First-principles data

According to DFT (PBE), neutral antisite arsenic on the palladium sublattice in SrPd2As2 [I4/mmm] (25 atoms per supercell, pure elements as reference) (remark: doubtful: the cell's symmetry or starting geometry may have kept it from a lower structure) has a defect formation enthalpy ΔH_f of 1.84 eV.

According to DFT (PBE), the CrTaO4 (100) surface [Cmmm] (slab thickness = 6.5 Å) has an avg. NN distance r_NN of 1.893 angstrom, a slab thickness d between the centres of the outermost atoms of 5.984 angstrom and a separation of the closest pair of atoms of 1.818 angstrom.

At the DFT (PBEsol) level, the TaWMo2 (110) surface [Fm-3m] (slab thickness = 4.5 Å) shows a density of electronic states g(E) within roughly 0.2 eV on either side of the Fermi level of 0.906 states/eV per atom.

At the MACE-MPA-0 (machine-learned potential) level, BiSb3PO4Cl [Cm] shows a maximum phonon frequency at Γ (simulation cell) of 527.1 cm^-1.

At the DFT (PBE) level, the HfNi2Si2 (100) surface [I4/mmm] (slab thickness = 3.7 Å) shows a density of electronic states g(E) within roughly 0.2 eV on either side of the Fermi level of 0.605 states/eV per atom.

At the DFT (PBE) level, a (001)-cut slab of MnAlGe (approximately 12 Å thick, with Ga on the outermost Al sites) shows a density of electronic states g(E) within roughly 0.2 eV on either side of the Fermi level of 0.479 states/eV per atom, a spin polarisation of the electronic states near the Fermi level of -6.10 % and a maximum spin magnetic moment on a single atom of 2.125 Bohr magnetons.

At the DFT (PBEsol) level, the Ga2CS (11-20) surface [R3m] (slab thickness = 7.0 Å) shows an avg. NN distance r_NN of 2.055 angstrom, a slab thickness d between the centres of the outermost atoms of 5.676 angstrom and a separation of the closest pair of atoms of 1.920 angstrom.

According to r2SCAN meta-GGA, YLuSiGeO7 [P1] has a ρ of 5.394 g/cm³, an avg. NN distance r_NN of 1.776 angstrom, an a of 4.842 angstrom, a b-axis lattice constant of 5.655 angstrom, a c lattice constant of 5.673 angstrom and a mean bond length at the Ge site for 4-fold coordination of 1.745 angstrom.